1. amorphous indium-gallium oxide (1:5 In:Ga), Ga atom (bonded to 4 O at 1.81 to 1.86 Å) (the higher in coupling of 2 such), quenched sample no. 8, free of defects: LAK on r2SCAN geometries (remark: such values missed their lab check; a learned potential made the glass) ⁷¹Ga QCC (C_Q) 22.3 MHz
2. amorphous indium-gallium oxide (1:1 In:Ga), Ga atom (bonded to 4 O; to 5 O without the defect; 2.74 Å from the defect) at an O vacancy holding one H (charge -1; as H on metal; the missing O was bonded to 1 In and 3 Ga; nearest metals In at 1.5 Å, Ga at 1.7 Å, Ga at 2.1 Å, Ga at 2.7 Å and Ga at 3.0 Å): r2SCAN (remark: such values missed their lab check; a learned potential made the glass; metals trap two of the electrons, and in HSE06 such forms are almost never as stable as charge +1; includes a lasting rearrangement of the glass; the sign means little, as η is near 1) ⁷¹Ga QCC (C_Q) -16.5 MHz, EFG asymmetry parameter η 0.93
3. amorphous indium-gallium oxide (1:2 In:Ga), Ga atom (bonded to 4 O; 3.55 Å from the defect) at an O vacancy (charge 0; the missing O was bonded to 3 Ga; nearest metals Ga at 1.5 Å, In at 2.2 Å, Ga at 2.8 Å, Ga at 2.9 Å and Ga at 3.4 Å): r2SCAN (remark: such values missed their lab check; a learned potential made the glass; the sign means little, as η is near 1) ⁷¹Ga QCC (C_Q) -17.4 MHz, EFG asymmetry parameter η 0.96
4. amorphous gallium-zinc oxide (5:1 Ga:Zn), Ga atom (with a share of the trapped electrons; neighbours O at 1.87, 1.89 and 1.95 Å; nearest metal Ga at 2.39 Å; 4.68 Å from the defect) at interstitial H (charge -1; as a hydroxyl; nearest metals Ga at 2.4 Å, Zn at 2.5 Å, Zn at 2.5 Å, Ga at 2.6 Å and Ga at 2.7 Å): LAK on r2SCAN geometries (remark: such values missed their lab check; a learned potential made the glass; metals trap two of the electrons; includes a lasting rearrangement of the glass; the sign means little, as η is near 1) ⁷¹Ga QCC (C_Q) -21.2 MHz, EFG asymmetry parameter η 0.98
5. amorphous gallium-zinc oxide (1:1 Ga:Zn), Ga atom (bonded to 4 O; 3.67 Å from the defect) at interstitial H (charge +1; as a hydroxyl; nearest metals Zn at 2.2 Å, Ga at 2.3 Å, Zn at 2.4 Å, Zn at 2.6 Å and Ga at 2.6 Å): HSE06 on r2SCAN geometries (remark: such values missed their lab check; a learned potential made the glass; the sign means little, as η is near 1) ⁷¹Ga QCC (C_Q) -13.3 MHz
6. Ga2O3 with an amorphous structure, Ga atom (bonded to 4 O; to 5 O without the defect; 2.51 Å from the defect) at an O vacancy (charge 0; the missing O was bonded to 3 Ga; nearest metals Ga at 1.4 Å, Ga at 1.7 Å, Ga at 2.5 Å, Ga at 3.3 Å and Ga at 3.4 Å): r2SCAN (remark: such values missed their lab check; a learned potential made the glass) ⁷¹Ga QCC (C_Q) 14.6 MHz, EFG asymmetry parameter η 0.69
7. In-Ga-Zn oxide (amorphous, 2:3:1 metal atomic ratio), Ga atom (bonded to 5 O; 3.97 Å from the defect) at an O vacancy (charge 0; the missing O was bonded to 2 In and 2 Ga; nearest metals Ga at 1.6 Å, In at 2.0 Å, In at 2.2 Å, Ga at 2.2 Å and Zn at 3.5 Å): LAK on r2SCAN geometries (remark: such values missed their lab check; a learned potential made the glass) ⁷¹Ga QCC (C_Q) 17.8 MHz
8. amorphous indium-gallium oxide (3:1 In:Ga), Ga atom (bonded to 4 O; 2.78 Å from the defect) at interstitial H (charge +1; as a hydroxyl; nearest metals In at 2.4 Å, In at 2.6 Å, Ga at 2.8 Å, In at 2.8 Å and In at 3.0 Å): r2SCAN (remark: such values missed their lab check; a learned potential made the glass; includes a lasting rearrangement of the glass) ⁷¹Ga QCC (C_Q) 26.1 MHz, EFG asymmetry parameter η 0.30
9. In-Ga-Zn oxide (amorphous, 3:2:1 metal atomic ratio), Ga atom (bonded to 4 O at 1.82 to 1.87 Å), quenched sample no. 5, free of defects: r2SCAN with semicore states (remark: such values missed their lab check; a learned potential made the glass) ⁷¹Ga QCC (C_Q) 13.7 MHz
10. amorphous gallium-zinc oxide (1:2 Ga:Zn), Ga atom (bonded to 4 O; 3.35 Å from the defect) at an O vacancy holding one H (charge +1; as H on metal; the missing O was bonded to 1 Ga and 3 Zn; nearest metals Ga at 1.8 Å, Zn at 2.0 Å, Zn at 2.3 Å, Zn at 3.1 Å and Ga at 3.4 Å): LAK on r2SCAN geometries (remark: such values missed their lab check; a learned potential made the glass; includes a lasting rearrangement of the glass) ⁷¹Ga QCC (C_Q) 15.8 MHz
11. amorphous In-Ga-Zn oxide (In:Ga:Zn = 1:4:1), Ga atom (bonded to 4 O; 3.58 Å from the defect) at an O vacancy (charge +2; the missing O was bonded to 2 Ga and 1 Zn; nearest metals Ga at 2.1 Å, Ga at 2.4 Å, Ga at 2.8 Å, Ga at 3.0 Å and Zn at 3.2 Å): LAK on r2SCAN geometries (remark: such values missed their lab check; a learned potential made the glass) ⁷¹Ga QCC (C_Q) 17.2 MHz
12. amorphous Ga-Zn oxide (Ga:Zn = 2:1), Ga atom (bonded to 4 O; 3.98 Å from the defect) at interstitial H (charge -1; as a hydroxyl; nearest metals Ga at 2.4 Å, Ga at 2.4 Å, Ga at 2.6 Å, Ga at 2.9 Å and Ga at 3.0 Å): r2SCAN (remark: such values missed their lab check; a learned potential made the glass; metals trap two of the electrons; includes a lasting rearrangement of the glass) ⁷¹Ga QCC (C_Q) -15.6 MHz, EFG asymmetry parameter η 0.71
13. amorphous indium-gallium oxide (2:1 In:Ga), Ga atom (bonded to 5 O at 1.87 to 2.03 Å), quenched sample no. 5, free of defects: LAK on r2SCAN geometries (remark: such values missed their lab check; a learned potential made the glass) ⁷¹Ga QCC (C_Q) -20.2 MHz